First-principles data

[DFT (r2SCAN)] GaInMgO6Zn2 [Pm], (001) in-plane biaxial strain of +1%: hole effective mass mh* harmonically averaged over directions = 1.007 mₑ, total energy per atom referenced to zero strain = 2.138 meV atom⁻¹, half-trace of the in-plane stress tensor (compression negative) = 2.959 GPa
[MACE-MPA-0 (machine-learned potential)] CSiTiW [R3m]: wavenumber of the lowest-lying optical phonon at the Brillouin zone centre (negative if imaginary) = 134.0 cm^-1
[MACE-MPA-0 (machine-learned potential)] Ba2ZrGeO6 [P4/mmm], P4/mmm order with 33% unlike pairs: relative energy E_rel (reference: Fm-3m ordering) = 50.71 meV atom⁻¹
[r²SCAN+D3(BJ)] C20H10N4Se2 [P-1] (remark: doubtful: it includes the strain energy of another functional's geometry): formation energy per atom = 0.08 eV/atom
[HSE12s] AsB2Sb [Cm], uniaxial strain ε = +1% along [100]: computed band gap = 1.17 eV
[SevenNet-0 (machine-learned potential)] HgPb2Sn2Te5 [R3m]: formation energy per atom = -0.31 eV/atom
[DFT (PBEsol)] AuCu2GaTe4 [Fmm2]: DOS within ~0.4 eV of EF = 0.507 states/eV per atom
[GW (G0W0 from HSE06)] GaHg2NaSSe3 [Cm], lattice parameters set to AgHg2GaSe3S values: computed band gap = 1.62 eV